DFT results

r²SCAN gives SrMgPtAg (R3m) a mean Bader charge (Sr) of 1.39 e, a mean Bader charge (Mg) of 1.49 e, a mean Bader charge (Pt) of -2.00 e and a mean Bader charge (Ag) of -0.87 e. r2SCAN+SOC gives C9H13Cl3N2O (P-1) a valence spin splitting of 0.00 meV, a valence spin splitting coefficient α of 0.00 eV Å, a conduction spin splitting of 0.00 meV and a conduction spin splitting coefficient α of 0.00 eV Å. r2SCAN+rVV10 gives ordered CrSe1.5S0.5 (P3m1) an electron mass (in the ab plane) of 1.4 m_e and an electron mass (along c) of 35 m_e. r²SCAN gives Ag1 Al5 Co4 (P4/mmm) an energy of formation of -0.4 eV/atom.